Calculated properties

When TiPt2S2Se4 (space group Cm) is calculated with PET-MAD-S 1.6+D3(BJ) (machine-learned potential) (remark: without LO-TO splitting), the maximum zone-center phonon frequency (no LO-TO splitting) is 350 cm⁻¹. We ran DFT (r2SCAN) on the Ag_Na^{0} defect in sodium silver selenide (NaAgSe) (space group P4/nmm, #129) (24-atom cell, from the pure elements) and found that its defect formation enthalpy ΔH_f is 1.73 eV. We ran DFT-PBEsol on the (100) surface of Co-Ni-Al compound CoNiAl2 (space group P21, #4) (4.6 Å film) and found that its E_surf is 2.08 J m-2. When the (11-20) surface of Au-Cu-Sn-Bi compound AuCuSnBi (space group P3m1, #156) (6.5 Å film) is calculated with DFT (LDA), the WF is 4.61 eV. We ran DFT (LDA) on an isolated sheet of WSSe (space group R3m, #160) (3 layers) (remark: doubtful) and found that its VBM depth below vacuum is 4.13 eV. We ran DFT-PBEsol on an Al2PSb(11-20) slab (space group R3m, #160) (6.2 Å film) and found that its E_surf is 0.72 J m-2. We ran PBE+D3(BJ) on Ag substituting for Cd in CdSnP2 (space group R3m) (1 in 7) and found that its density of states N(E) averaged over approximately E_F ± 0.4 eV is 0.191 states/eV per atom. When the (11-20) surface of Na2MnN2 (space group P-3m1) (7.4 Å film) is calculated with DFT-PBEsol, the nearest-neighbor distance averaged over all atoms is 2.010 Å, the slab thickness d between the centres of the outermost atoms is 7.623 Å and the shortest interatomic contact is 1.675 Å. When the (11-20) surface of In4AlP3As2 (space group R3m) (8.3 Å film) is calculated with DFT-PBE (remark: doubtful: it includes the strain energy of another functional's geometry), the E_surf is 0.48 J m-2. When the (010) surface of titanium niobium nitride (TiNb2N3) (space group Cmcm, #63) (7.6 Å film) is calculated with PET-OMat-S (machine-learned potential), the E_surf is 1.74 J m-2. When a rocksalt scandium(III) nitride(110) slab (space group Fm-3m, #225) (11.1 Å film) is calculated with DFT-PBEsol, the E_surf is 2.98 J m-2. We ran r2SCAN+rVV10 on a Ge6Si(001) slab (space group C2/m, #12) (9.2 Å film, hydrogen-capped) and found that its E_vac − E_CBM is 3.54 eV.